Calculated properties

According to r2SCAN+rVV10, Rb₃CeY₂Te₆ in No. 12 has an electron effective mass for density of states calculations of 12 mₑ, a CB effective density of states at 300 K of 1e+21 cm^-3, a gap to the next-higher conduction band in the same spin channel of 0.00 eV, a ΔE from CBM to opposite-spin CBM of 0.06 eV, a hole DOS effective mass of 19 mₑ and a N_v at 300 K of 2e+21 cm^-3.

According to r2SCAN+rVV10, TlMgAlCl₆ in No. 149 has an electron effective mass for density of states calculations of 2.0 mₑ, a CB effective density of states at 300 K of 7e+19 cm^-3, an energy difference between the first and second conduction bands of 0.38 eV, a m_h* of 0.83 mₑ, a hole DOS effective mass of 1.6 mₑ and a N_v at 300 K of 5e+19 cm^-3.

According to r2SCAN, RbCuF₅ in No. 123 has an electron effective mass for density of states calculations of 6.6 mₑ, a CB effective density of states at 300 K of 4.3e+20 cm^-3, a gap to the next-higher conduction band in the same spin channel of 0.20 eV, a m_h* of 0.59 mₑ, a hole DOS effective mass of 5.3 mₑ and a N_v at 300 K of 3e+20 cm^-3.

At the r2SCAN level, Cm₅Ru₂O₁₂ in No. 12 shows an electron effective mass for density of states calculations of 4.7 mₑ, a CB effective density of states at 300 K of 2.5e+20 cm^-3, a gap to the next-higher conduction band in the same spin channel of 0.01 eV, a m_h* of 3.9 mₑ, a hole DOS effective mass of 5.0 mₑ and a N_v at 300 K of 2.8e+20 cm^-3.

According to r2SCAN+rVV10, Ag2HgI4 in I-4 has an electron effective mass for density of states calculations of 0.26 mₑ, a CB effective density of states at 300 K of 3.3e+18 cm^-3, an energy difference between the first and second conduction bands of 2.13 eV, a m_h* of 0.91 mₑ, a hole DOS effective mass of 1.8 mₑ and a N_v at 300 K of 5.9e+19 cm^-3.

According to r2SCAN+U+rVV10, Fr₂NaMoBr₆ in No. 225 has an electron effective mass for density of states calculations of 0.86 mₑ, a CB effective density of states at 300 K of 2e+19 cm^-3, a gap to the next-higher conduction band in the same spin channel of 0.28 eV, a m_h* of 2.7 mₑ, a hole DOS effective mass of 3.4 mₑ and a N_v at 300 K of 1.6e+20 cm^-3.

According to r2SCAN+rVV10, Cs₂PoBr₆ in No. 225 has an electron effective mass for density of states calculations of 1.1 mₑ, a CB effective density of states at 300 K of 3e+19 cm^-3, an energy difference between the first and second conduction bands of 1.01 eV, a m_h* of 2.1 mₑ, a hole DOS effective mass of 7.4 mₑ and a N_v at 300 K of 5.1e+20 cm^-3.

According to r2SCAN, KF in Fm-3m has an electron effective mass for density of states calculations of 0.55 mₑ, a CB effective density of states at 300 K of 1e+19 cm^-3, an energy difference between the first and second conduction bands of 4.37 eV, a m_h* of 5.4 mₑ, a hole DOS effective mass of 22 mₑ and a N_v at 300 K of 2.6e+21 cm^-3.

According to r2SCAN+rVV10, C11H11NO5 in P-1 has an electron effective mass for density of states calculations of 8.7 mₑ, a CB effective density of states at 300 K of 6.5e+20 cm^-3, an energy difference between the first and second conduction bands of 0.07 eV, a m_h* of 12 mₑ, a hole DOS effective mass of 13 mₑ and a N_v at 300 K of 1.2e+21 cm^-3.

According to r2SCAN+rVV10, C₁₀H₁₀N₂S₆Zn in No. 15 has an electron effective mass for density of states calculations of 3.6 mₑ, a CB effective density of states at 300 K of 1.7e+20 cm^-3, an energy difference between the first and second conduction bands of 0.00 eV, a m_h* of 9.9 mₑ, a hole DOS effective mass of 8.7 mₑ and a N_v at 300 K of 6.4e+20 cm^-3.

At the r2SCAN+rVV10 level, C₁₉H₁₇N in No. 4 shows an electron effective mass for density of states calculations of 7.1 mₑ, a CB effective density of states at 300 K of 4.8e+20 cm^-3, an energy difference between the first and second conduction bands of 0.00 eV, a m_h* of 14 mₑ, a hole DOS effective mass of 9.9 mₑ and a N_v at 300 K of 7.8e+20 cm^-3.

At the r2SCAN level, Hf₂(AsO₄)₂(SO₄) in No. 9 shows an electron effective mass for density of states calculations of 1.3 mₑ, a CB effective density of states at 300 K of 3.7e+19 cm^-3, an energy difference between the first and second conduction bands of 0.05 eV, a m_h* of 7.5 mₑ, a hole DOS effective mass of 8.1 mₑ and a N_v at 300 K of 5.8e+20 cm^-3.

At the r2SCAN level, Li₄Y₃PuSe₈ in No. 166 shows an electron effective mass for density of states calculations of 8.4 mₑ, a CB effective density of states at 300 K of 6.1e+20 cm^-3, a gap to the next-higher conduction band in the same spin channel of 0.05 eV, a m_h* of 7.7 mₑ, a hole DOS effective mass of 4.9 mₑ and a N_v at 300 K of 2.8e+20 cm^-3.

At the r2SCAN+rVV10 level, CsBaPSe₄ in No. 11 shows an electron effective mass for density of states calculations of 0.73 mₑ, a CB effective density of states at 300 K of 1.6e+19 cm^-3, an energy difference between the first and second conduction bands of 0.53 eV, a m_h* of 1.0 mₑ, a hole DOS effective mass of 2.5 mₑ and a N_v at 300 K of 9.9e+19 cm^-3.

According to r2SCAN+rVV10, TlCeAlS₄ in No. 11 has an electron effective mass for density of states calculations of 22 mₑ, a CB effective density of states at 300 K of 2.5e+21 cm^-3, an energy difference between the first and second conduction bands of 0.00 eV, a m_h* of 0.68 mₑ, a hole DOS effective mass of 1.2 mₑ and a N_v at 300 K of 3.1e+19 cm^-3.

At the r2SCAN level, CsAsF₄ in No. 4 shows an electron effective mass for density of states calculations of 4.4 mₑ, a CB effective density of states at 300 K of 2.3e+20 cm^-3, an energy difference between the first and second conduction bands of 0.05 eV, a m_h* of 14 mₑ, a hole DOS effective mass of 22 mₑ and a N_v at 300 K of 2.5e+21 cm^-3.